Calculated properties

We ran ωB97M-V//ωB97X-D3(BJ) on the gas-phase dissociation Nb(O)Me2⁺ → NbMe2 + O⁺ (remark: not checked against measurements) and found that its 0 K dissociation energy is 14.08 eV. When gaseous SnCl3I⁺ (doublet, cation of: trichloroiodotin) is calculated with ωB97X-D3(BJ), the zero point energy (ZPE) is 0.117 eV, the lowest harmonic vibrational frequency is 36 cm-1 and the maximum harmonic vibrational wavenumber is 458 cm-1. We ran ωB97M(2) with measured sublimation enthalpies on the reaction Rh(C2H4)2(acac)(g) + 23/2 O3(g) → Rh(s) + 2 C2H4(g) + 5 CO2(g) + 23/2 O2(g) + 7/2 H2O(g) (acac: acetylacetonate) (remark: the same calculation in ωB97M-V missed its lab check) and found that its ΔH(298 K) of reaction is -46.10 eV. When the gas-phase reaction SnEt2 → SnEt + Et is calculated with CCSD(T)//PBE0-D3(BJ), the bond dissociation enthalpy at 298 K is 213.3 kJ mol⁻¹. We ran PBEsol at r²SCAN's lattice on the complex formed by interstitial H and an Al dopant on a Ga site (H_i–Al_Ga) in indium gallium zinc oxide [P2/m, monoclinic] (Ga and Zn ordered in rows, charge +1, C1 but nearly Cs symmetry, local vibrational mode: the 3rd highest of 4) (remark: its lab check passed, but had no case like this; may lie within the host's longitudinal optical band) and found that its wave number within the harmonic approximation is 712 cm-1. When an O atom (bonded to 2 In and 1 Zn; 3.72 Å from the defect) at an O vacancy holding two H (charge +2; as one H on metal and a hydroxyl; the missing O was bonded to 3 In and 1 Zn; nearest metals Zn at 1.9 Å, In at 2.1 Å, In at 2.2 Å, In at 2.4 Å and In at 3.6 Å) in amorphous In-Ga-Zn oxide (In:Ga:Zn = 4:1:1) is calculated with LAK on r²SCAN geometries (remark: such values missed their lab check; a learned potential made the glass), the NQCC C_Q for ¹⁷O is 4.00 MHz. When the gas-phase dissociative electron attachment e⁻ + pyrrolidine → C4H8N⁻ (SMILES [CH]1CCCN1) + H is calculated with B2GP-PLYP-D3(BJ)//ωB97X-D3(BJ) (remark: not checked against measurements), the 0 K thermochemical threshold energy is 4.13 eV. When a Mn dopant on a Ga site (MnGa) in β-gallium sesquioxide (lowest-energy structure taken separately for each charge) is calculated with r²SCAN (remark: the supercell may bias an open shell's anisotropy; not checked against measurements), the minimum principal component of the elastic dipole tensor, charge state -1, Fermi level at the valence band maximum (positive for expansion) is 7.0 eV, the intermediate principal double-force moment of the defect (elastic dipole, positive = expansive), charge -1, Fermi level at the top of the valence band is 7.8 eV and the maximum eigenvalue of the elastic dipole tensor Pij for q = -1 and EF = E_VBM (positive = expansive) is 8.9 eV. We ran HSE06 ΔSCF on r²SCAN geometries on an O atom (of a hydroxyl; neighbours Ga at 1.98 Å (which has 4 O), Zn at 2.04 Å (4 O), Zn at 2.05 Å (4 O); H at 0.974 Å; 0.97 Å from the defect) at an O vacancy holding two H (charge +2; as one H on metal and a hydroxyl; the missing O was bonded to 3 Ga; nearest metals Ga at 1.6 Å, Ga at 2.0 Å, Ga at 2.3 Å, Zn at 3.1 Å and Ga at 3.2 Å) in amorphous Ga-Zn mixed oxide with a molar Ga-to-Zn ratio of 2:1 (remark: a learned potential made the glass; without the cell's charged background, about 0.2 eV higher per unit of positive charge) and found that its ΔEB(O 1s) with respect to the pristine-film O average is 2.05 eV. When Al-doped ferroelectric orthorhombic HfO2 (Pca2_1) with 12.5% of the cations substituted, the dopants clustered on neighboring sites and charge-compensating vacancies on 3.12% of the O sites (zero stress, Hf28Al4O62 supercell, homogeneous switching with the polar and spacer layers exchanging roles) is calculated with r²SCAN (remark: not checked against measurements), the polarisation switching barrier is 61.3 meV per formula unit, the reaction energy of polarization switching, E_final − E_initial, without dopant rearrangement is 37.5 meV per formula unit and the spontaneous polarisation along c, taken as half the switched charge is 41.4 μC/cm2. When the aqueous conversion of [MoOCl2(H2O)3] (distorted octahedral, singlet) to [MoCl2(OH)2(H2O)2] (octahedral, triplet) (balanced by liquid water) is calculated with LC-ωPBE-D3(BJ)/SMD//B3LYP-D4 with no outer waters (remark: not checked against measurements), the standard free energy change ΔG° at 25 °C is -14.1 kJ mol⁻¹. When a Mo atom (bonded to 14 Mo at 2.72 to 3.20 Å; 4.4 Å into the electrode from the electrode's outer plane) in a stack of a-SiO2 between two Mo(110) contacts (1.8 extra O/nm²) is calculated with r²SCAN (remark: one small model of the interface; the stack has a lower, rebuilt form), the ground-state net Bader charge on the molybdenum atom is -0.01 e. We ran RPBE on an As• defect bonded to one each of Al, Ga and In near the Al2O3/In0.5Ga0.5As(001) (As-terminated) interface (1.0 Å into the In0.5Ga0.5As from interface 2, the lower As-terminated (001) face of In0.5Ga0.5As against Al2O3, total charge 0, reaction: As• + H2 → As-H + H) (remark: one path at one site in one model; the released atom ends up bonded, not free; the end is hardly a minimum; not checked against measurements) and found that its energy difference between final and initial states, E_f − Ei is 0.83 eV. We ran PBEsol on HSE06 geometries on a Mn substitutional (MnSi) in diamond cubic elemental silicon (charge -1, spin 2, about Cs symmetry, nucleus: Si with 4 Si at 2.33 to 2.36 Å, 3.87 Å from the atom with the most spin, mean of 2 alike) (remark: may be spin-contaminated; the isotropic part lacks core polarization) and found that its ²⁹Si isotropic hyperfine coupling constant is -5.47 MHz and its anisotropic ²⁹Si hyperfine constant b (A∥ = a + 2b) is -0.36 MHz. When splitting of chemisorbed SiClI3 into adsorbed SiClI2 and an iodine adatom on Si-terminated MoSi2(112) with the tetragonal structure is calculated with rev-vdW-DF2 (remark: this method missed its lab check; an adsorbate has partly split; the saddle is mainly another motion than the bond's breaking; further bonds break past the saddle), the Ea from the adsorbed reactant is 0.09 eV. We ran r²SCAN+rVV10 with HSE06 band edges + a hydrogenic model with r²SCAN's band mass on a H dopant on a Se site (HSe) in cadmoselite (cadmium(II) selenide) (under the most favourable growth conditions for the dopant, Δμ_H = -0.71 eV and Δμ_Se = -1.45 eV relative to the elemental phases) (remark: not checked against measurements) and found that its formation energy in the 0 charge state with the Fermi level at the valence band maximum is 2.44 eV. We ran r²SCAN+rVV10//rev-vdW-DF2 on the surface reaction CH3CH(CH2)NCHCNCCH2(a) → CH3CH(CH2)NCHCNC(a) + CH2(a) over Ni-terminated Ni2Si(100) (δ phase, axes b < a < c) (remark: the same calculation in rev-vdW-DF2 missed its lab check) and found that its Ea from the adsorbed reactant is 1.27 eV. We ran rev-vdW-DF2 on chlorine abstraction by the Si-terminated NiSi2(111) surface (SiCl2N(C(CH3)(NCH(CH3)2))(CH(CH3)2)* → SiClN(C(CH3)(NCH(CH3)2))(CH(CH3)2)* + Cl*) and found that its stretched Si-Cl bond length in the TS geometry (bond breaking) is 2.46 Å, its absolute value of the transition-state imaginary frequency, frozen slab is 73 cm-1, its Q_ads^TS (Bader, net) is -0.49 e and its ZPE difference between transition state and initial state is 0.01 eV. When tetragonal SnO2 (P42/mnm) doped with 8.6×10²⁰ cm⁻³ Cl (1.56% of the O sites) (periodic array of neutral dopants, at the undoped r2SCAN lattice, a competing form, site symmetry m) is calculated with r²SCAN (remark: not checked against measurements), the energy relative to the preferred form with site symmetry mm2 is 0.00 eV, the mean Cl nearest-neighbour bond length is 2.385 Å, the d_min(Cl–NN) is 2.348 Å, the maximum Cl–ligand bond length is 2.404 Å and the Cl offset from the regular lattice position is 0.20 Å. When the gas-phase dissociative electron attachment e⁻ + W(OMe)4 → W(OMe)3⁻ + OCH3 is calculated with ωB97M-V//ωB97X-D3(BJ) (remark: not checked against measurements), the 0 K thermochemical threshold energy is 3.83 eV. When interstitial N (N_i) in wurtzite zinc monoxide [P6_3mc, hexagonal] (charge +2, spin 1/2, about Cs symmetry, nucleus: Zn with 3 O at 1.89 to 1.96 Å and 1 N at 1.97 Å, 1.97 Å from the atom with the most spin) is calculated with DD-PBE0 on HSE06 geometries (remark: this charge is never the stable one; the isotropic part lacks core polarization), the isotropic part of the zinc-67 hyperfine coupling is -13.3 MHz and the Zn-67 anisotropic HFCC A_dip (A∥ = A_iso + 2A_dip) is 0.71 MHz. When the Al–vacancy pair (VC–AlC) in carbon [Fd-3m, cubic] (lowest-energy structure taken separately for each charge) is calculated with r²SCAN, the minimum principal component of the elastic dipole tensor, charge state -2, Fermi level at the valence band maximum (positive for expansion) is -12.8 eV, the intermediate principal double-force moment of the defect (elastic dipole, positive = expansive), charge -2, Fermi level at the top of the valence band is 23.8 eV and the maximum eigenvalue of the elastic dipole tensor Pij for q = -2 and EF = E_VBM (positive = expansive) is 30.9 eV. When a Fe dopant on a Si site (FeSi) in low quartz (silicon(IV) oxide) (charge -1, spin 5/2, about C2 symmetry, nucleus: O with 2 Si at 1.60 to 1.62 Å, 4.34 Å from the atom with the most spin, mean of 2 alike) is calculated with PBEsol on HSE06 geometries, the a_iso(¹⁷O) is -1.26 MHz, the anisotropic ¹⁷O hyperfine coupling constant b (A∥ = a + 2b) is -0.22 MHz, the ¹⁷O quadrupole coupling constant is -4.98 MHz and the atomic spin population (Voronoi partitioning) is 0.005 electrons. We ran ωB97M-V//ωB97X-D3(BJ) on the gas-phase abstraction reaction of SiH2(CH3)2 with OH to give SiH2(CH2)(CH3) and H2O (remark: this method missed its lab check on activation energies) and found that its enthalpy of the doublet transition state relative to the separated reactants at 298 K is 3.5 kJ mol⁻¹.